Simulation summary

AsNi6Ti [P4/mmm, tetragonal] by GGA-PBEsol -> computed band gap 0.00 eV